Relaxed structures from a DFT study of the reaction NH2* + H2O2 → OOH* + NH3 (surface group's replacement) on β-Si3N4(0001) with 6.0 NH2 and 6.0 NH per nm²

They can include metastable forms, forms that only their symmetry keeps from distorting, and reference structures, such as a clean host or a free molecule. Many lattices were held, and may come from another functional. Learned potentials proposed many of the starting structures, and made any amorphous part.

A slab (47 H, 69 N, 2 O and 45 Si atoms), relaxed in r2SCAN+rVV10 with the first 60 atoms held:
163
Lattice="13.1581 0 0 -6.5791 11.3953 0 0 0 25" pbc="T T F"
H 10.907 0.976 6
H 6.859 1.361 6
H 1.971 1.461 6
H 4.328 4.775 6
H 0.28 5.159 6
H 8.55 5.26 6
H -2.251 8.573 6
H 6.859 8.958 6
H 1.971 9.058 6
H 4.546 1.866 6.36
H -0.657 2.727 6.36
H 9.269 3.005 6.359
H -2.033 5.664 6.36
H 5.922 6.525 6.36
H 2.689 6.803 6.359
H 4.546 9.463 6.36
H -0.657 10.323 6.36
H -3.89 10.602 6.359
N 8.772 0 7.197
Si 10.487 0.212 7.197
Si 7.731 1.379 7.197
Si 1.52 2.207 7.197
N -0.203 2.392 7.197
N 4.609 2.426 7.197
N 8.752 2.779 7.197
N 2.193 3.798 7.197
Si 3.908 4.011 7.197
Si 1.152 5.177 7.197
Si 8.099 6.006 7.197
N -1.97 6.225 7.197
N 6.376 6.191 7.197
N 2.173 6.577 7.197
N -4.386 7.597 7.197
Si -2.672 7.809 7.197
Si 7.731 8.975 7.197
Si 1.52 9.804 7.197
N -0.203 9.989 7.197
N 4.609 10.023 7.197
N -4.406 10.375 7.197
N 4.386 0 8.649
N 10.985 1.02 8.649
N 1.97 1.372 8.649
N 6.783 1.406 8.649
Si 5.059 1.591 8.649
Si -1.152 2.42 8.649
Si 9.251 3.586 8.649
N -2.193 3.799 8.649
N 4.406 4.818 8.649
N 0.203 5.205 8.649
N 8.549 5.171 8.649
Si -1.52 5.389 8.649
Si 5.427 6.218 8.649
Si 2.672 7.384 8.649
N 4.386 7.597 8.649
N -2.173 8.617 8.649
N 1.97 8.969 8.649
N 6.782 9.003 8.649
Si 5.059 9.188 8.649
Si -1.152 10.017 8.649
Si -3.908 11.183 8.649
Si 10.489 0.203 10.101
Si 7.737 1.391 10.103
Si 1.504 2.208 10.102
N -0.221 2.391 10.096
N 4.618 2.413 10.095
N 8.76 2.792 10.093
N 2.192 3.798 10.131
Si 3.913 3.997 10.1
Si 1.159 5.189 10.102
Si 8.087 6.006 10.101
N -1.961 6.212 10.095
N 6.361 6.189 10.094
N 2.182 6.591 10.095
N -4.384 7.595 10.129
Si -2.663 7.797 10.103
Si 7.742 8.985 10.098
Si 1.505 9.804 10.1
N -0.22 9.986 10.095
N 4.617 10.012 10.095
N -4.399 10.39 10.094
N 2.191 11.394 10.128
Si 5.082 9.183 11.546
N 4.386 0 11.645
N 10.982 1.005 11.555
N 1.949 1.377 11.556
N 6.798 1.419 11.556
Si 5.08 1.586 11.557
Si -1.165 2.407 11.558
Si 9.245 3.599 11.556
N -2.193 3.799 11.648
N 4.408 4.802 11.554
N 0.215 5.223 11.557
N 8.531 5.174 11.555
Si -1.506 5.387 11.557
Si 5.417 6.204 11.554
Si 2.67 7.401 11.554
N -2.171 8.6 11.557
N 1.953 8.972 11.555
N 6.799 9.006 11.551
Si -1.166 10.005 11.556
Si -3.912 11.201 11.555
N 4.389 7.598 11.651
N -0.162 2.413 12.942
N 4.56 2.453 12.933
N 8.748 2.725 12.934
N 6.423 6.215 12.936
N -2.017 6.254 12.938
N 2.189 6.517 12.942
N -0.162 10.007 12.938
N 4.587 10.069 12.922
N -4.408 10.325 12.936
Si 10.473 0.234 13.023
Si 7.716 1.364 13.033
Si 1.534 2.208 13.02
Si 3.894 4.02 13.013
Si 1.142 5.16 13.019
Si 8.118 6.003 13.019
Si -2.681 7.827 13.026
Si 7.729 8.959 13.011
Si 1.529 9.82 13.01
N 2.189 3.799 13.181
N 8.769 7.594 13.182
N 2.194 11.394 13.171
H 4.154 1.819 13.622
H 9.494 2.699 13.63
H -0.504 3.087 13.628
H -2.431 5.619 13.623
H 2.977 6.409 13.586
H 6.069 6.876 13.627
H -3.644 10.266 13.613
H -0.5 10.678 13.632
H 4.459 9.446 13.709
N 10.899 1.1 14.446
N 6.728 1.291 14.425
N 2.105 1.381 14.424
N 4.333 4.933 14.419
N 0.141 5.099 14.424
N 8.675 5.172 14.426
H 1.817 7.959 14.385
N -2.268 8.737 14.428
N 6.733 8.92 14.437
N 1.891 8.969 14.492
H 1.819 0.421 14.558
H 11.864 1.329 14.634
H 6.041 2.009 14.595
H 8.354 4.224 14.574
H 5.321 5.108 14.554
H -0.524 5.851 14.552
H -1.312 9.011 14.602
H 6.241 9.779 14.652
H 2.773 9.193 14.938
H 7.103 0.887 15.275
H 10.37 0.879 15.279
H 2.057 1.911 15.284
H 3.903 4.598 15.272
H 0.64 4.901 15.281
H 8.646 5.712 15.28
H -2.735 8.466 15.282
H 7.248 8.61 15.253
H 0.844 9.518 15.691
O 0.272 9.959 16.404
O 1.199 11.022 16.792
H 1.207 10.89 17.748

A slab (47 H, 69 N, 2 O and 45 Si atoms), relaxed in r2SCAN+rVV10 with the first 60 atoms held:
163
Lattice="13.1581 0 0 -6.5791 11.3953 0 0 0 25" pbc="T T F"
H 10.907 0.976 6
H 6.859 1.361 6
H 1.971 1.461 6
H 4.328 4.775 6
H 0.28 5.159 6
H 8.55 5.26 6
H -2.251 8.573 6
H 6.859 8.958 6
H 1.971 9.058 6
H 4.546 1.866 6.36
H -0.657 2.727 6.36
H 9.269 3.005 6.359
H -2.033 5.664 6.36
H 5.922 6.525 6.36
H 2.689 6.803 6.359
H 4.546 9.463 6.36
H -0.657 10.323 6.36
H -3.89 10.602 6.359
N 8.772 0 7.197
Si 10.487 0.212 7.197
Si 7.731 1.379 7.197
Si 1.52 2.207 7.197
N -0.203 2.392 7.197
N 4.609 2.426 7.197
N 8.752 2.779 7.197
N 2.193 3.798 7.197
Si 3.908 4.011 7.197
Si 1.152 5.177 7.197
Si 8.099 6.006 7.197
N -1.97 6.225 7.197
N 6.376 6.191 7.197
N 2.173 6.577 7.197
N -4.386 7.597 7.197
Si -2.672 7.809 7.197
Si 7.731 8.975 7.197
Si 1.52 9.804 7.197
N -0.203 9.989 7.197
N 4.609 10.023 7.197
N -4.406 10.375 7.197
N 4.386 0 8.649
N 10.985 1.02 8.649
N 1.97 1.372 8.649
N 6.783 1.406 8.649
Si 5.059 1.591 8.649
Si -1.152 2.42 8.649
Si 9.251 3.586 8.649
N -2.193 3.799 8.649
N 4.406 4.818 8.649
N 0.203 5.205 8.649
N 8.549 5.171 8.649
Si -1.52 5.389 8.649
Si 5.427 6.218 8.649
Si 2.672 7.384 8.649
N 4.386 7.597 8.649
N -2.173 8.617 8.649
N 1.97 8.969 8.649
N 6.782 9.003 8.649
Si 5.059 9.188 8.649
Si -1.152 10.017 8.649
Si -3.908 11.183 8.649
N 8.772 -0.001 10.14
Si 10.492 0.203 10.103
Si 7.737 1.391 10.105
Si 1.505 2.208 10.101
N -0.221 2.389 10.094
N 4.621 2.413 10.094
N 8.76 2.792 10.093
N 2.192 3.799 10.131
Si 3.915 3.997 10.101
Si 1.159 5.19 10.102
Si 8.086 6.005 10.102
N -1.962 6.211 10.094
N 6.361 6.19 10.093
N 2.181 6.593 10.094
N -4.385 7.595 10.131
Si -2.664 7.796 10.102
Si 7.741 8.985 10.1
Si 1.505 9.805 10.101
N -0.219 9.986 10.092
N 4.617 10.011 10.096
N -4.399 10.389 10.094
Si 5.08 9.181 11.548
N 4.386 0.001 11.643
N 10.983 1.003 11.56
N 1.951 1.376 11.554
N 6.801 1.415 11.56
Si 5.08 1.586 11.557
Si -1.165 2.41 11.555
Si 9.243 3.598 11.557
N 10.963 3.798 11.646
N 4.41 4.803 11.552
N 0.214 5.223 11.554
N 8.529 5.172 11.557
Si -1.507 5.386 11.555
Si 5.418 6.204 11.553
Si 2.671 7.401 11.554
N 4.389 7.597 11.648
N -2.17 8.599 11.556
N 1.955 8.976 11.557
N 6.799 9.01 11.554
Si -1.167 10.005 11.55
Si -3.912 11.201 11.554
N -0.15 2.436 12.928
N 4.553 2.456 12.927
N 8.752 2.716 12.935
N 6.423 6.218 12.935
N -2.021 6.25 12.936
N 2.187 6.515 12.933
N -0.16 10.019 12.927
N 4.57 10.061 12.922
N -4.405 10.324 12.936
Si 10.488 0.238 13.035
Si 7.708 1.367 13.044
Si 1.542 2.212 13.017
Si 3.897 4.027 13.015
Si 1.143 5.16 13.016
Si 8.117 6.003 13.022
Si -2.682 7.825 13.022
Si 7.728 8.961 13.016
Si 1.526 9.802 13.023
N 2.194 3.802 13.18
N 8.77 7.595 13.185
N 2.198 11.39 13.241
H 4.148 1.823 13.618
H 9.494 2.698 13.635
H -0.484 3.125 13.604
H -2.438 5.616 13.619
H 2.957 6.436 13.601
H 6.064 6.872 13.629
H -3.647 10.278 13.619
H -0.51 10.686 13.617
H 4.469 9.448 13.721
N 10.982 1.128 14.416
N 6.704 1.319 14.422
N 2.1 1.381 14.421
N 4.339 4.931 14.421
N 0.142 5.099 14.419
N 8.674 5.171 14.427
H 1.632 7.937 14.393
N -2.24 8.728 14.424
N 6.731 8.921 14.438
H 11.956 1.393 14.465
H -0.535 5.839 14.549
N 1.83 8.93 14.497
H 1.801 0.425 14.557
H 6.011 2.035 14.565
H 8.354 4.224 14.583
H 5.325 5.105 14.564
H -1.262 8.939 14.568
H 6.24 9.776 14.669
H 2.741 9.03 14.93
H 2.3 11.391 15.212
H 6.961 0.828 15.27
H 10.598 0.926 15.328
H 2.05 1.912 15.281
H 3.901 4.607 15.274
H 0.628 4.886 15.28
H 8.655 5.711 15.282
H -2.68 8.431 15.284
H 7.228 8.585 15.254
H 1.101 9.87 15.893
O 2.393 11.207 16.177
O 1.067 10.68 16.472

A slab (47 H, 69 N, 2 O and 45 Si atoms), relaxed in r2SCAN+rVV10 with the first 60 atoms held:
163
Lattice="13.1581 0 0 -6.5791 11.3953 0 0 0 25" pbc="T T F"
H 10.907 0.976 6
H 6.859 1.361 6
H 1.971 1.461 6
H 4.328 4.775 6
H 0.28 5.159 6
H 8.55 5.26 6
H -2.251 8.573 6
H 6.859 8.958 6
H 1.971 9.058 6
H 4.546 1.866 6.36
H -0.657 2.727 6.36
H 9.268 3.005 6.359
H -2.033 5.664 6.36
H 5.922 6.525 6.36
H 2.69 6.803 6.359
H 4.546 9.463 6.36
H -0.657 10.323 6.36
H -3.89 10.602 6.359
N 8.772 0 7.197
Si 10.487 0.212 7.197
Si 7.731 1.378 7.197
Si 1.52 2.207 7.197
N -0.203 2.392 7.197
N 4.609 2.426 7.197
N 8.752 2.779 7.197
N 2.193 3.798 7.197
Si 3.908 4.011 7.197
Si 1.152 5.177 7.197
Si 8.099 6.006 7.197
N -1.97 6.225 7.197
N 6.376 6.19 7.197
N 2.173 6.577 7.197
N -4.386 7.597 7.197
Si -2.672 7.809 7.197
Si 7.731 8.975 7.197
Si 1.52 9.804 7.197
N -0.203 9.989 7.197
N 4.609 10.023 7.197
N -4.406 10.375 7.197
N 4.386 0 8.649
N 10.985 1.02 8.649
N 1.97 1.372 8.649
N 6.782 1.406 8.649
Si 5.059 1.591 8.649
Si -1.152 2.42 8.649
Si 9.251 3.586 8.649
N -2.193 3.798 8.649
N 4.406 4.818 8.649
N 0.203 5.205 8.649
N 8.549 5.171 8.649
Si -1.52 5.39 8.649
Si 5.427 6.218 8.649
Si 2.672 7.384 8.649
N 4.386 7.597 8.649
N -2.173 8.617 8.649
N 1.97 8.969 8.649
N 6.782 9.003 8.649
Si 5.059 9.188 8.649
Si -1.152 10.017 8.649
Si -3.908 11.183 8.649
N 8.771 0.001 10.125
Si 10.49 0.205 10.101
Si 7.738 1.39 10.101
Si 1.505 2.208 10.102
N -0.22 2.39 10.096
N 4.618 2.412 10.096
N 8.759 2.793 10.094
N 2.193 3.798 10.13
Si 3.913 3.997 10.102
Si 1.159 5.189 10.102
Si 8.086 6.005 10.101
N -1.96 6.212 10.095
N 6.36 6.188 10.094
N 2.182 6.591 10.095
N -4.385 7.595 10.126
Si -2.665 7.796 10.102
Si 7.741 8.984 10.099
Si 1.508 9.806 10.099
N -0.218 9.986 10.095
N 4.616 10.012 10.097
N -4.4 10.389 10.094
Si 5.08 9.18 11.547
N 10.98 1.01 11.554
N 1.954 1.378 11.556
N 6.794 1.414 11.557
Si 5.075 1.585 11.558
Si -1.163 2.408 11.558
Si 9.249 3.602 11.555
N -2.191 3.801 11.649
N 4.41 4.8 11.555
N 0.217 5.218 11.556
N 8.531 5.174 11.555
Si -1.502 5.389 11.558
Si 5.417 6.202 11.554
Si 2.669 7.402 11.556
N -2.176 8.599 11.556
N 1.966 8.98 11.551
N 6.798 9.002 11.552
Si -1.165 9.998 11.553
Si -3.912 11.2 11.555
N 4.389 7.595 11.65
N -2.192 11.392 11.651
N -0.159 2.412 12.942
N 4.571 2.454 12.94
N 8.756 2.724 12.934
N 6.423 6.212 12.936
N -2.011 6.257 12.939
N 2.178 6.523 12.937
N -0.153 9.985 12.927
N 4.591 10.07 12.922
N -4.412 10.328 12.937
Si 10.48 0.233 13.023
Si 7.726 1.361 13.015
Si 1.538 2.208 13.022
Si 3.898 4.023 13.018
Si 1.145 5.161 13.02
Si 8.12 6.004 13.019
Si -2.678 7.828 13.029
Si 7.73 8.958 13.01
Si 1.538 9.813 13.014
N 8.778 0 13.162
N 2.193 3.798 13.18
N 8.769 7.593 13.176
H 4.161 1.824 13.631
H 9.511 2.684 13.619
H -0.495 3.095 13.623
H -2.419 5.624 13.627
H 2.935 6.466 13.62
H 6.057 6.856 13.634
H -3.646 10.264 13.611
H -0.538 10.556 13.674
H 4.63 9.497 13.754
N 10.91 1.1 14.445
N 2.113 1.381 14.424
N 4.34 4.926 14.427
N 0.145 5.095 14.425
N 8.679 5.176 14.425
N -2.29 8.73 14.438
N 6.742 8.934 14.446
N 6.755 1.35 14.459
H 1.542 8.039 14.509
N 1.879 8.998 14.515
H 1.831 0.42 14.56
H 11.876 1.343 14.61
H 6.154 2.16 14.561
H 8.378 4.223 14.575
H 5.326 5.097 14.571
H -0.522 5.842 14.564
H -1.352 8.987 14.713
H 6.346 9.826 14.718
H 2.855 8.963 14.789
H 7.234 8.539 15.239
H 10.416 0.851 15.291
H 7.342 1.224 15.283
H 2.072 1.909 15.285
H 3.9 4.601 15.279
H 0.637 4.878 15.283
H 8.677 5.712 15.282
H -2.847 8.522 15.255
H -0.647 11.344 15.521
H 1.199 10.015 15.828
O -0.595 10.571 16.129
O 0.812 10.649 16.495

A slab (44 H, 68 N, 2 O and 45 Si atoms), relaxed in r2SCAN+rVV10 with the first 60 atoms held:
159
Lattice="13.1581 0 0 -6.5791 11.3953 0 0 0 25" pbc="T T F"
H 10.907 0.976 6
H 6.859 1.361 6
H 1.971 1.461 6
H 4.328 4.775 6
H 0.28 5.159 6
H 8.55 5.26 6
H -2.251 8.573 6
H 6.859 8.958 6
H 1.971 9.058 6
H 4.546 1.866 6.36
H -0.657 2.727 6.36
H 9.269 3.005 6.359
H -2.033 5.664 6.36
H 5.922 6.525 6.36
H 2.689 6.803 6.359
H 4.546 9.463 6.36
H -0.657 10.323 6.36
H -3.89 10.602 6.359
N 8.772 0 7.197
Si 10.487 0.212 7.197
Si 7.731 1.379 7.197
Si 1.52 2.207 7.197
N -0.203 2.392 7.197
N 4.609 2.426 7.197
N 8.752 2.779 7.197
N 2.193 3.798 7.197
Si 3.908 4.011 7.197
Si 1.152 5.177 7.197
Si 8.099 6.006 7.197
N -1.97 6.225 7.197
N 6.376 6.191 7.197
N 2.173 6.577 7.197
N -4.386 7.597 7.197
Si -2.672 7.809 7.197
Si 7.731 8.975 7.197
Si 1.52 9.804 7.197
N -0.203 9.989 7.197
N 4.609 10.023 7.197
N -4.406 10.375 7.197
N 4.386 0 8.649
N 10.985 1.02 8.649
N 1.97 1.372 8.649
N 6.783 1.406 8.649
Si 5.059 1.591 8.649
Si -1.152 2.42 8.649
Si 9.251 3.586 8.649
N -2.193 3.799 8.649
N 4.406 4.818 8.649
N 0.203 5.205 8.649
N 8.549 5.171 8.649
Si -1.52 5.389 8.649
Si 5.427 6.218 8.649
Si 2.672 7.384 8.649
N 4.386 7.597 8.649
N -2.173 8.617 8.649
N 1.97 8.969 8.649
N 6.782 9.003 8.649
Si 5.059 9.188 8.649
Si -1.152 10.017 8.649
Si -3.908 11.183 8.649
Si 10.493 0.2 10.101
Si 7.738 1.39 10.102
Si 1.504 2.21 10.101
N -0.22 2.393 10.095
N 4.618 2.414 10.094
N 8.761 2.791 10.094
N 2.192 3.801 10.131
Si 3.914 3.998 10.1
Si 1.159 5.193 10.104
Si 8.086 6.005 10.102
N -1.961 6.211 10.094
N 6.362 6.189 10.092
N 2.182 6.594 10.096
N -4.386 7.595 10.129
Si -2.666 7.795 10.101
Si 7.739 8.986 10.101
Si 1.505 9.803 10.103
N -0.22 9.987 10.095
N 4.616 10.009 10.094
N -4.403 10.391 10.094
N 2.193 11.392 10.131
Si -1.184 10.01 11.545
N 4.374 0.006 11.633
N 10.989 1.002 11.555
N 1.945 1.381 11.557
N 6.796 1.418 11.556
Si 5.077 1.587 11.554
Si -1.165 2.408 11.558
Si 9.247 3.599 11.557
N -2.192 3.799 11.645
N 4.417 4.797 11.554
N 0.22 5.234 11.561
N 8.53 5.172 11.556
Si -1.504 5.387 11.558
Si 5.421 6.205 11.552
Si 2.672 7.398 11.56
N 4.391 7.596 11.643
N -2.174 8.599 11.554
N 1.941 8.967 11.57
N 6.798 9.015 11.555
Si 5.079 9.183 11.554
Si -3.922 11.204 11.555
N -0.162 2.427 12.941
N 4.567 2.446 12.94
N 8.756 2.715 12.935
N 6.425 6.223 12.934
N -2.02 6.252 12.934
N 4.562 10.048 12.929
N -0.194 10.052 12.93
N -4.406 10.325 12.938
Si 10.475 0.221 13.016
Si 7.724 1.356 13.022
Si 1.532 2.215 13.021
Si 3.9 4.012 13.01
Si 1.149 5.174 13.025
Si 8.121 6.008 13.019
N 2.229 6.511 12.954
Si -2.68 7.825 13.023
Si 7.725 8.961 13.019
Si 1.48 9.825 13
N 2.195 3.804 13.179
N -4.386 7.599 13.183
N 2.193 11.378 13.168
H 3.067 6.281 13.499
H 4.146 1.812 13.622
H 9.509 2.671 13.623
H -0.501 3.11 13.621
H -2.423 5.62 13.626
H 6.095 6.917 13.607
H -3.645 10.279 13.618
H -0.533 10.731 13.612
H 4.225 9.426 13.665
N 10.901 1.118 14.426
N 6.731 1.275 14.427
N 2.101 1.383 14.423
N 4.337 4.945 14.405
N 0.141 5.107 14.424
N 8.678 5.171 14.422
N -2.234 8.724 14.428
N 6.719 8.886 14.424
O 1.541 8.974 14.445
H 5.319 5.16 14.523
H -0.497 5.883 14.548
H 1.792 0.428 14.551
H 11.878 1.339 14.561
H 6.074 2.02 14.607
H 8.373 4.216 14.554
H 2.873 7.689 14.599
H -1.248 8.899 14.581
H 6.074 9.648 14.584
O 2.888 8.619 14.894
H 10.475 0.776 15.279
H 7.188 0.951 15.269
H 2.028 1.913 15.282
H 3.918 4.629 15.27
H 0.657 4.936 15.279
H 8.626 5.701 15.282
H -2.68 8.405 15.278
H 7.211 8.642 15.274

A slab (44 H, 68 N, 2 O and 45 Si atoms), relaxed in r2SCAN+rVV10 with the first 60 atoms held:
159
Lattice="13.1581 0 0 -6.5791 11.3953 0 0 0 25" pbc="T T F"
H 10.907 0.976 6
H 6.859 1.361 6
H 1.971 1.461 6
H 4.328 4.775 6
H 0.28 5.159 6
H 8.55 5.26 6
H -2.251 8.573 6
H 6.859 8.958 6
H 1.971 9.058 6
H 4.546 1.866 6.36
H -0.657 2.727 6.36
H 9.268 3.005 6.359
H -2.033 5.664 6.36
H 5.922 6.525 6.36
H 2.69 6.803 6.359
H 4.546 9.463 6.36
H -0.657 10.323 6.36
H -3.89 10.602 6.359
N 8.772 0 7.197
Si 10.487 0.212 7.197
Si 7.731 1.378 7.197
Si 1.52 2.207 7.197
N -0.203 2.392 7.197
N 4.609 2.426 7.197
N 8.752 2.779 7.197
N 2.193 3.798 7.197
Si 3.908 4.011 7.197
Si 1.152 5.177 7.197
Si 8.099 6.006 7.197
N -1.97 6.225 7.197
N 6.376 6.19 7.197
N 2.173 6.577 7.197
N -4.386 7.597 7.197
Si -2.672 7.809 7.197
Si 7.731 8.975 7.197
Si 1.52 9.804 7.197
N -0.203 9.989 7.197
N 4.609 10.023 7.197
N -4.406 10.375 7.197
N 4.386 0 8.649
N 10.985 1.02 8.649
N 1.97 1.372 8.649
N 6.782 1.406 8.649
Si 5.059 1.591 8.649
Si -1.152 2.42 8.649
Si 9.251 3.586 8.649
N -2.193 3.798 8.649
N 4.406 4.818 8.649
N 0.203 5.205 8.649
N 8.549 5.171 8.649
Si -1.52 5.39 8.649
Si 5.427 6.218 8.649
Si 2.672 7.384 8.649
N 4.386 7.597 8.649
N -2.173 8.617 8.649
N 1.97 8.969 8.649
N 6.782 9.003 8.649
Si 5.059 9.188 8.649
Si -1.152 10.017 8.649
Si -3.908 11.183 8.649
N 8.773 0 10.124
Si 10.494 0.199 10.101
Si 7.739 1.391 10.101
Si 1.506 2.208 10.101
N -0.218 2.393 10.094
N 4.617 2.413 10.095
N 8.762 2.792 10.094
N 2.193 3.799 10.13
Si 3.914 3.998 10.101
Si 1.16 5.189 10.1
Si 8.085 6.007 10.102
N -1.961 6.212 10.094
N 6.359 6.19 10.095
N 2.181 6.593 10.099
N -4.387 7.598 10.13
Si -2.666 7.798 10.103
Si 7.738 8.988 10.102
Si 1.504 9.807 10.097
N -0.22 9.989 10.094
N 4.616 10.007 10.098
N -4.4 10.39 10.095
N 4.386 0.002 11.642
N 11 0.996 11.555
N 1.953 1.377 11.555
N 6.797 1.423 11.553
Si 5.08 1.587 11.556
Si -1.16 2.406 11.556
Si 9.246 3.603 11.556
N -2.192 3.795 11.645
N 4.408 4.803 11.556
N 0.216 5.22 11.554
N 8.534 5.177 11.554
Si -1.507 5.383 11.554
Si 5.417 6.205 11.556
Si 2.665 7.407 11.559
N -2.17 8.598 11.556
N 1.946 8.976 11.558
N 6.795 9.018 11.558
Si 5.076 9.18 11.558
Si -1.169 10.004 11.554
Si -3.911 11.2 11.555
N 4.384 7.594 11.652
N -0.154 2.42 12.938
N 4.576 2.453 12.939
N 8.749 2.733 12.937
N -2.018 6.246 12.934
N 6.426 6.221 12.935
N -0.166 10.019 12.933
N 4.552 10.043 12.94
N -4.399 10.324 12.939
Si 10.479 0.228 13.018
Si 7.721 1.371 13.02
Si 1.541 2.206 13.02
Si 3.907 4.02 13.019
Si 1.143 5.143 13.012
Si 8.121 6.01 13.019
N 2.17 6.534 12.96
Si -2.673 7.823 13.026
Si 7.729 8.962 13.02
Si 1.513 9.844 12.995
N 8.779 0.011 13.14
N 2.201 3.797 13.175
N -4.382 7.6 13.182
H 4.172 1.82 13.631
H 9.502 2.688 13.626
H -0.498 3.089 13.628
H -2.441 5.615 13.616
H 2.964 6.433 13.601
H 6.084 6.898 13.618
H -3.638 10.279 13.619
H 4.229 9.413 13.67
H -0.534 10.64 13.652
H 1.311 7.396 14.222
N 10.907 1.12 14.43
N 6.742 1.279 14.432
N 2.106 1.382 14.426
N 4.333 4.94 14.416
N 0.146 5.097 14.417
N 8.68 5.179 14.425
N -2.211 8.707 14.433
N 6.729 8.896 14.429
O 2.007 9.134 14.432
H -0.544 5.829 14.528
H 1.801 0.428 14.564
H 11.885 1.326 14.58
H 6.09 2.024 14.631
H 8.368 4.229 14.567
H 5.31 5.152 14.564
H -1.214 8.779 14.616
H 6.1 9.669 14.594
O 1.059 8.105 14.871
H 10.46 0.794 15.277
H 7.202 0.936 15.264
H 2.05 1.917 15.282
H 3.875 4.662 15.273
H 0.643 4.932 15.283
H 8.639 5.717 15.28
H -2.697 8.41 15.269
H 7.223 8.644 15.275

A slab (44 H, 68 N, 2 O and 45 Si atoms), relaxed in r2SCAN+rVV10 with the first 60 atoms held:
159
Lattice="13.1581 0 0 -6.5791 11.3953 0 0 0 25" pbc="T T F"
H 10.907 0.976 6
H 6.859 1.361 6
H 1.971 1.461 6
H 4.328 4.775 6
H 0.28 5.159 6
H 8.55 5.26 6
H -2.251 8.573 6
H 6.859 8.958 6
H 1.971 9.058 6
H 4.546 1.866 6.36
H -0.657 2.727 6.36
H 9.269 3.005 6.359
H -2.033 5.664 6.36
H 5.922 6.525 6.36
H 2.689 6.803 6.359
H 4.546 9.463 6.36
H -0.657 10.323 6.36
H -3.89 10.602 6.359
N 8.772 0 7.197
Si 10.487 0.212 7.197
Si 7.731 1.379 7.197
Si 1.52 2.207 7.197
N -0.203 2.392 7.197
N 4.609 2.426 7.197
N 8.752 2.779 7.197
N 2.193 3.798 7.197
Si 3.908 4.011 7.197
Si 1.152 5.177 7.197
Si 8.099 6.006 7.197
N -1.97 6.225 7.197
N 6.376 6.191 7.197
N 2.173 6.577 7.197
N -4.386 7.597 7.197
Si -2.672 7.809 7.197
Si 7.731 8.975 7.197
Si 1.52 9.804 7.197
N -0.203 9.989 7.197
N 4.609 10.023 7.197
N -4.406 10.375 7.197
N 4.386 0 8.649
N 10.985 1.02 8.649
N 1.97 1.372 8.649
N 6.783 1.406 8.649
Si 5.059 1.591 8.649
Si -1.152 2.42 8.649
Si 9.251 3.586 8.649
N -2.193 3.799 8.649
N 4.406 4.818 8.649
N 0.203 5.205 8.649
N 8.549 5.171 8.649
Si -1.52 5.389 8.649
Si 5.427 6.218 8.649
Si 2.672 7.384 8.649
N 4.386 7.597 8.649
N -2.173 8.617 8.649
N 1.97 8.969 8.649
N 6.782 9.003 8.649
Si 5.059 9.188 8.649
Si -1.152 10.017 8.649
Si -3.908 11.183 8.649
N 8.772 0.003 10.123
Si 10.493 0.201 10.1
Si 7.737 1.393 10.1
Si 1.506 2.207 10.102
N -0.22 2.389 10.095
N 4.616 2.413 10.094
N 8.759 2.793 10.095
N 2.193 3.797 10.129
Si 3.913 3.999 10.102
Si 1.157 5.185 10.102
Si 8.085 6.007 10.102
N -1.962 6.211 10.094
N 6.36 6.191 10.095
N 2.179 6.588 10.092
N -4.385 7.598 10.132
Si -2.664 7.797 10.102
Si 7.739 8.988 10.102
Si 1.507 9.81 10.092
N -0.219 9.988 10.098
N 4.617 10.011 10.095
N -4.397 10.39 10.095
N 1.964 8.976 11.542
N 10.99 1.001 11.555
N 1.953 1.377 11.557
N 6.793 1.419 11.551
Si 5.074 1.592 11.558
Si -1.163 2.407 11.558
Si 9.244 3.603 11.557
N 10.963 3.796 11.648
N 4.407 4.804 11.554
N 0.214 5.21 11.553
N 8.531 5.176 11.555
Si -1.504 5.383 11.555
Si 5.414 6.206 11.556
Si 2.668 7.394 11.551
N 4.386 7.598 11.646
N -2.167 8.598 11.558
N 6.795 9.017 11.555
Si 5.076 9.182 11.554
Si -1.164 10.003 11.561
Si -3.911 11.2 11.558
N 4.389 0 11.653
N -0.16 2.415 12.942
N 4.564 2.463 12.935
N 8.745 2.729 12.939
N -2.018 6.249 12.936
N 6.42 6.216 12.936
N 2.152 6.538 12.926
N 4.559 10.049 12.935
N -4.405 10.322 12.938
Si 10.471 0.227 13.016
Si 7.718 1.367 13.016
Si 1.538 2.213 13.019
Si 3.893 4.035 13.022
Si 1.141 5.17 13.02
Si 8.114 6.006 13.019
Si -2.684 7.82 13.019
Si 7.724 8.96 13.018
Si 1.53 9.826 12.969
N -0.159 10.006 12.955
N 8.766 0.001 13.146
N 2.189 3.805 13.18
N 8.77 7.596 13.182
H 4.161 1.83 13.627
H 9.5 2.68 13.625
H -0.496 3.099 13.621
H -2.431 5.615 13.621
H 6.071 6.881 13.627
H -3.647 10.274 13.621
H -0.476 10.721 13.614
H 2.81 6.619 13.697
H 4.218 9.416 13.654
O 2.076 8.909 14.292
N 10.89 1.12 14.431
N 6.726 1.262 14.42
N 2.104 1.38 14.424
N 4.341 4.923 14.434
N 0.138 5.09 14.426
N 8.675 5.176 14.426
N -2.248 8.725 14.425
N 6.723 8.897 14.428
H 1.791 0.427 14.553
H 11.868 1.334 14.576
H 6.078 2.008 14.625
H 8.365 4.223 14.561
H 5.325 5.105 14.578
H -0.513 5.851 14.564
H -1.271 8.952 14.552
H 6.093 9.672 14.584
H 7.187 0.901 15.245
H 10.449 0.779 15.276
H 2.032 1.913 15.281
H 3.895 4.606 15.285
H 0.644 4.88 15.277
H 8.612 5.712 15.282
H -2.68 8.407 15.282
H 7.222 8.658 15.275
O 1.757 9.751 15.467
H 1.329 9.07 16.003
